compound & system & functional & remark & result \\
\hline
an O vacancy near the interface of amorphous Hf0.5Zr0.5O2 on amorphous SiO2 & 0.3 Å into the amorphous Hf0.5Zr0.5O2 from interface 1, total charge 0, reaction: the O vacancy + H2 → 2 H on its cations & DFT-HSE06 & one path at one site in one model; the H2 is bound to the site; not checked against measurements & apparent reaction barrier measured from the isolated neutral site and gaseous H$_{2}$ 0.68 eV; energy change from the isolated neutral site and gaseous H$_{2}$ to the final state -0.60 eV \\
non-defective Hf-O bond near the HfO$_{2}$-on-InAs(001) interface (In-terminated) & 3.2 Å into the amorphous HfO2 from interface 1, the upper cation-terminated (001) face of InAs against HfO2, total charge 0, reaction: among the atoms of Hf-O + H2, a step that breaks In-O, In-O, O-Hf, O-Hf, Hf-O and H-H and forms In-O, In-H, O-Hf, O-H, O-Hf, Hf-O and Hf-O & RPBE & one path at one site in one model; a more direct path may be much lower; not checked against measurements & apparent reaction barrier measured from the isolated neutral site and gaseous H$_{2}$ 1.44 eV \\
S vacancy near the interface between amorphous HfO$_{2}$ and monolayer MoS$_{2}$, HfO$_{2}$ on top & 1.5 Å into the monolayer MoS2 from interface 2, total charge 0, reaction: the S vacancy + H2 → 2 H on its cations & r2SCAN+rVV10 & one path at one site in one model; a lower spin state wasn't relaxed; not checked against measurements & apparent reaction barrier measured from the isolated neutral site and gaseous H$_{2}$ 0.67 eV \\
a-La$_{2}$O$_{3}$/a-HfO$_{2}$ interface with a nearby oxygen vacancy & 0.5 Å into the amorphous HfO2 from interface 1, total charge 0, reaction: the O vacancy + H2 → 2 H on its cations & DFT-HSE06 & one path at one site in one model; may include a change elsewhere in the stack; a lower spin state wasn't relaxed; not checked against measurements & apparent reaction barrier measured from the isolated neutral site and gaseous H$_{2}$ 1.80 eV \\
normal Si-O bond in the near-interface region of the Si$_{4}$O$_{5}$N$_{2}$/Si(001) stack & 1.4 Å into the amorphous Si4O5N2 from interface 1, total charge 0, reaction: among the atoms of Si-O + H2, a step that breaks H-H and forms Si-H and O-H & RPBE & one path at one site in one model; a more direct path may be much lower; not checked against measurements & apparent reaction barrier measured from the isolated neutral site and gaseous H$_{2}$ 2.97 eV \\
regular Si-O bond near the interface of amorphous SiO$_{2}$ on β-Ga$_{2}$O$_{3}$($\bar{2}$01) & 1.7 Å into the amorphous SiO2 from interface 1, total charge 0, reaction: Si-O + H2 → Si-H + H-O & r2SCAN+rVV10 & one path at one site in one model; the bonds that change differ from those named; an end point may not be fully relaxed; more than one step, with one saddle converged; not checked against measurements & apparent reaction barrier measured from the isolated neutral site and gaseous H$_{2}$ 1.73 eV \\